Simulation summary

* the reaction CH2CCH* → CHCCH* + H* on Rh(100): harmonic transition-state theory on RPBE//rev-vdW-DF2 log10(kf/s⁻¹) at 200 °C 4.9, log10(kf/s⁻¹) at 300 °C 6.4, log10(kf/s⁻¹) at 400 °C 7.4, log₁₀(k_−1/s⁻¹), reverse step, per site with θ = 1 for each reacting adsorbate, T = 300 °C 7.5
* CH3CH* → CH2CH* + H* step on a η2-CuAl(001) slab with Al/Cu termination, Miller indices referred to axes b < c < a: harmonic transition-state theory on optB88-vdW//rev-vdW-DF2 (remark: the same calculation in rev-vdW-DF2 missed its lab check on barriers) log10(kf/s⁻¹) at 200 °C 2.0, log10(kf/s⁻¹) at 300 °C 3.9, log10(kf/s⁻¹) at 400 °C 5.3, log₁₀(k_−1/s⁻¹), reverse step, per site with θ = 1 for each reacting adsorbate, T = 300 °C 6.1
* the reaction SiIOCH(CH3)2* → CH3CH(CH3)O* + SiI* on Si-terminated C49-TiSi2(021) (axes a < c < b): harmonic transition-state theory on optB88-vdW//rev-vdW-DF2 (remark: the same calculation in rev-vdW-DF2 missed its lab check on barriers) log10(kf/s⁻¹) at 200 °C 8.2, log10(kf/s⁻¹) at 300 °C 8.9, log10(kf/s⁻¹) at 400 °C 9.4, log₁₀(k_−1/s⁻¹), reverse step, per site with θ = 1 for each reacting adsorbate, T = 300 °C 3.6
* reaction Hf(NH2)(Cp)* + H* → Hf(NH2)* + CpH* on Hf/N-terminated HfN(100): harmonic transition-state theory on r²SCAN+rVV10//rev-vdW-DF2 (remark: the same calculation in rev-vdW-DF2 missed its lab check on barriers; close to its periodic image, so may depend on the cell's size; a lower minimum lies just before the saddle; only an estimate, as no saddle converged) log10(kf/s⁻¹) at 200 °C, per site at unit coverages -12.6, log10(kf/s⁻¹) at 300 °C, per site at unit coverages -8.2, log10(kf/s⁻¹) at 400 °C, per site at unit coverages -5.1
* reaction NiCp2* → Ni(Cp)* + (Cp)* on Ni/Si-terminated NiSi(111) precovered with 5.2 CH3 per nm², lateral cell area: 1.54 nm²: harmonic transition-state theory on rev-vdW-DF2 (remark: this method missed its lab check on clean surfaces' barriers; a lower path, on which other bonds change too, may exist; DFT didn't follow the whole path; the saddle is mainly another motion than the bond's breaking; may be too fast, as any rise to the separated fragments isn't counted) log10(kf/s⁻¹) at 200 °C -5.4, log10(kf/s⁻¹) at 300 °C -2.2, log10(kf/s⁻¹) at 400 °C 0.0, common logarithm of the reaction probability per surface collision from the gas phase at 300 °C, layer blocking not included -17.3
* the reaction cyclo[C(O)CCH2CHCCCH2CH2]* → cyclo[C(O)CCHCHCCCH2CH2]* + H* on Ir(100): harmonic transition-state theory on r²SCAN+rVV10//rev-vdW-DF2 (remark: the same calculation in rev-vdW-DF2 missed its lab check on barriers) log10(kf/s⁻¹) at 200 °C 7.9, log10(kf/s⁻¹) at 300 °C 8.9, log10(kf/s⁻¹) at 400 °C 9.6, log₁₀(k_−1/s⁻¹), reverse step, per site with θ = 1 for each reacting adsorbate, T = 300 °C 5.6
* N2O* → NO* + N* on Cp-precovered Mo(110) (2.3 Cp/nm²), lateral cell area: 1.75 nm²: harmonic transition-state theory on rev-vdW-DF2 (remark: this method missed its lab check on clean surfaces' barriers; an adsorbed state may be short-lived; it may split as it lands) log10(kf/s⁻¹) at 200 °C 8.5, log10(kf/s⁻¹) at 300 °C 9.3, log10(kf/s⁻¹) at 400 °C 9.8
* reaction Ni(CH2CHCH2)2* → Ni(CH2CHCH2)* + CH2CHCH2* on Al/Ni-terminated NiAl(110) precovered with 2.1 CH2CHCH2 per nm², lateral cell area: 0.94 nm²: harmonic transition-state theory on rev-vdW-DF2 (remark: this method missed its lab check on clean surfaces' barriers; may be too fast, as any rise to the separated fragments isn't counted) log10(kf/s⁻¹) at 200 °C 9.9, log10(kf/s⁻¹) at 300 °C 10.6, log10(kf/s⁻¹) at 400 °C 11.1, common logarithm of the reaction probability per surface collision from the gas phase at 300 °C, layer blocking not included -0.8
* SiH2I2* dissociation into SiH2I* and I* on Si-terminated NiSi2(111) with 15.6 preadsorbed Ni atoms per nm², lateral cell area: 1.15 nm²: harmonic transition-state theory on optB88-vdW//rev-vdW-DF2 (remark: the same calculation in rev-vdW-DF2 missed its lab check on clean surfaces' barriers; an adsorbed state may be short-lived; it may split as it lands) log10(kf/s⁻¹) at 200 °C 11.8, log10(kf/s⁻¹) at 300 °C 11.9, log10(kf/s⁻¹) at 400 °C 12.0
* reaction RuCp2* → Ru(Cp)* + (Cp)* on Al-terminated RuAl(100) precovered with 2.5 (Cp) per nm², lateral cell area: 1.61 nm²: harmonic transition-state theory on rev-vdW-DF2 (remark: this method missed its lab check on clean surfaces' barriers; only an estimate, as no saddle converged; may be too fast, as any rise to the separated fragments isn't counted) log10(kf/s⁻¹) at 200 °C -16.8, log10(kf/s⁻¹) at 300 °C -11.8, log10(kf/s⁻¹) at 400 °C -8.3, common logarithm of the reaction probability per surface collision from the gas phase at 300 °C, layer blocking not included -22.9
* reaction CoCp(CO)2* → Co(CO)2* + (Cp)* on Co/Si-terminated CoSi(100) precovered with 5.1 CH3 per nm², lateral cell area: 1.56 nm²: harmonic transition-state theory on r²SCAN+rVV10//rev-vdW-DF2 (remark: the same calculation in rev-vdW-DF2 missed its lab check on clean surfaces' barriers; DFT didn't follow the whole path; the slab's lower magnetic state isn't used; may be too fast, as any rise to the separated fragments isn't counted) log10(kf/s⁻¹) at 200 °C -1.4, log10(kf/s⁻¹) at 300 °C 1.2, log10(kf/s⁻¹) at 400 °C 3.1, common logarithm of the reaction probability per surface collision from the gas phase at 300 °C, layer blocking not included -1.9
* reaction Ni(CH2CHCH2)(Cp)* + H* → Ni(CH2CHCH2)* + CpH* on Ni-terminated δ-Ni2Si(100) (axes b < a < c): harmonic transition-state theory on rev-vdW-DF2 (remark: this method missed its lab check on barriers; an adsorbate's ring lies on the surface, and has nearly left its metal) log10(kf/s⁻¹) at 200 °C, per site at unit coverages 6.1, log10(kf/s⁻¹) at 300 °C, per site at unit coverages 7.2, log10(kf/s⁻¹) at 400 °C, per site at unit coverages 8.0
* reaction Ru(CH3)Cp(CO)2* + O* → Ru(CH2)Cp(CO)2* + OH* on Ru(0001) precovered with 10.1 O per nm², lateral cell area: 1.59 nm²: harmonic transition-state theory on optB88-vdW//rev-vdW-DF2 (remark: the same calculation in rev-vdW-DF2 missed its lab check on clean surfaces' barriers; the barrier may be too high, as the path starts above the reactants' lowest state; may be too fast, as any rise to the separated fragments isn't counted) log10(kf/s⁻¹) at 200 °C, per site at unit coverages -1.4, log10(kf/s⁻¹) at 300 °C, per site at unit coverages 1.5, log10(kf/s⁻¹) at 400 °C, per site at unit coverages 3.5
* Ta(CH3)2(NH2)Cl2* decomposition to Ta(CH3)2Cl2* and NH2* over the N-terminated (10-11) facet of epsilon-TaN: harmonic transition-state theory on r²SCAN+rVV10//rev-vdW-DF2 (remark: the same calculation in rev-vdW-DF2 missed its lab check on barriers; a bond is so stretched that an adsorbate may be little more than its pieces) log10(kf/s⁻¹) at 200 °C 9.6, log10(kf/s⁻¹) at 300 °C 10.3, log10(kf/s⁻¹) at 400 °C 10.7
* the reaction H2* + Cl* → HCl* + H* on Al-terminated Al3Ta(110) precovered with 8.6 Cl per nm², 1.4 nm² cell: harmonic transition-state theory on r²SCAN+rVV10//rev-vdW-DF2 (remark: the same calculation in rev-vdW-DF2 missed its lab check on clean surfaces' barriers; the surface itself rearranges; an adsorbed state may be short-lived; the layer has a lower arrangement that the search missed; may include a further rebuilding of the surface) log10(kf/s⁻¹) at 200 °C, per site at unit coverages -7.9, log10(kf/s⁻¹) at 300 °C, per site at unit coverages -4.9, log10(kf/s⁻¹) at 400 °C, per site at unit coverages -2.9
* the reaction CCHCH2CHCCHCHC* → CCHCHCHCCHCHC* + H* on Pt(111): harmonic transition-state theory on rev-vdW-DF2 (remark: this method missed its lab check on barriers) log10(kf/s⁻¹) at 200 °C 3.5, log10(kf/s⁻¹) at 300 °C 5.3, log10(kf/s⁻¹) at 400 °C 6.5, log₁₀(k_−1/s⁻¹), reverse step, per site with θ = 1 for each reacting adsorbate, T = 300 °C 4.9
* the reaction Si2Cl6* → SiCl2SiCl3* + Cl* on Si-terminated PtSi(011) (axes b < a < c) precovered with 5.1 F per nm², 1.58 nm² cell: harmonic transition-state theory on r²SCAN+rVV10//rev-vdW-DF2 (remark: the same calculation in rev-vdW-DF2 missed its lab check on clean surfaces' barriers; the layer rearranges into a higher form than its reference, and a lower one may exist; may be too fast, as any rise to the separated fragments isn't counted) log10(kf/s⁻¹) at 200 °C -20.0, log10(kf/s⁻¹) at 300 °C -14.4, log10(kf/s⁻¹) at 400 °C -10.5, common logarithm of the reaction probability per surface collision from the gas phase at 300 °C, layer blocking not included -27.2
* reaction ZrCp2Cl* + AlH3Cl* → ZrHCp2Cl* + AlH2Cl* on Al-terminated D023-ZrAl3(110): harmonic transition-state theory on rev-vdW-DF2 (remark: this method missed its lab check on barriers; the path may rise further; the barrier may be far too high, as the path may not begin at the reactant's lowest pose; only an estimate, as no saddle converged; further bonds break past the saddle) log10(kf/s⁻¹) at 200 °C, per site at unit coverages 5.6, log10(kf/s⁻¹) at 300 °C, per site at unit coverages 6.9, log10(kf/s⁻¹) at 400 °C, per site at unit coverages 7.8, log₁₀(k_−1/s⁻¹), reverse step, per site with θ = 1 for each reacting adsorbate, T = 300 °C 2.6
* surface reaction HF(a) → F(a) + H(a) on Si-terminated HfSi(210), indexed with b < c < a: harmonic transition-state theory on rev-vdW-DF2 (remark: this method missed its lab check on barriers) log10(kf/s⁻¹) at 200 °C 13.0, log10(kf/s⁻¹) at 300 °C 13.1, log10(kf/s⁻¹) at 400 °C 13.1, log₁₀(k_−1/s⁻¹), reverse step, per site with θ = 1 for each reacting adsorbate, T = 300 °C 0.9, log10 of the reaction probability per gas-surface collision at 300 °C 0.0
* dissociation step *Co(CO)2(NO) → *Co(CO)2 + *NO on the (110) facet of CoSi2 terminated by both Co and Si: harmonic transition-state theory on r²SCAN+rVV10//rev-vdW-DF2 (remark: the same calculation in rev-vdW-DF2 missed its lab check on barriers) log10(kf/s⁻¹) at 200 °C 6.0
* the reaction MoI3* → MoI2* + I* on Si-terminated hexagonal MoSi2(10-11): harmonic transition-state theory on optB88-vdW//rev-vdW-DF2 (remark: the same calculation in rev-vdW-DF2 missed its lab check on barriers; the surface itself rearranges; no saddle, as the path falls straight to the products) log10(kf/s⁻¹) at 200 °C 12.5, log10(kf/s⁻¹) at 300 °C 12.5, log10(kf/s⁻¹) at 400 °C 12.5, log₁₀(k_−1/s⁻¹), reverse step, per site with θ = 1 for each reacting adsorbate, T = 300 °C 9.2
* reaction Al(iPr-amd)(CH3)2* → Al(CH3)2* + iPr-amd* on Al-terminated Ni2Al3(10-11), iPr-amd: N,N'-diisopropylacetamidinate: harmonic transition-state theory on RPBE//rev-vdW-DF2 (remark: the saddle has no imaginary mode on a rigid slab; the barrier may be far too high, as the path may not begin at the reactant's lowest pose; the saddle is mainly another motion than the bond's breaking; the reactant is unbound in this method, so this means little) log10(kf/s⁻¹) at 200 °C 10.8, log10(kf/s⁻¹) at 300 °C 11.3, log10(kf/s⁻¹) at 400 °C 11.7
* formation of AlI2* and I* from AlI3* on the Al/Co-terminated CoAl(110) slab with Al preadsorbed at an areal density of 14.3 nm⁻², lateral cell area: 0.91 nm²: harmonic transition-state theory on r²SCAN+rVV10//rev-vdW-DF2 (remark: the same calculation in rev-vdW-DF2 missed its lab check on clean surfaces' barriers; the slab's lower magnetic state isn't used; may be too fast, as any rise to the separated fragments isn't counted) log10(kf/s⁻¹) at 200 °C 11.5, log10(kf/s⁻¹) at 300 °C 11.7, log10(kf/s⁻¹) at 400 °C 11.8, log10 of the reaction probability per gas-surface collision at 300 °C 0.0
* I loss from adsorbed ScI3 to give ScI2* and I* on the Al/Sc termination of Al3Sc(111) after preadsorption of 8.6 CH3/nm², lateral cell area: 1.16 nm²: harmonic transition-state theory on RPBE//rev-vdW-DF2 (remark: may be too fast, as any rise to the separated fragments isn't counted) log10(kf/s⁻¹) at 200 °C -11.7, log10(kf/s⁻¹) at 300 °C -7.5, log10(kf/s⁻¹) at 400 °C -4.5, common logarithm of the reaction probability per surface collision from the gas phase at 300 °C, layer blocking not included -21.5